## HfO₂ [Pca2₁, No. 29], (C_O + Si_Hf) complex, charge +1, spin 1/2, on the O site with 4 Hf at a mean 2.18 Å, about C1 symmetry, nucleus: Si with 3 O at 1.66 to 1.68 Å and 1 C at 1.85 Å, part of the defect, 1.85 Å from the atom with the most spin
DD-PBE0 on HSE06 geometries results
remark: the electron may be partly the host's own
integrated spin magnetization in the atom's Voronoi volume: 0.022 electrons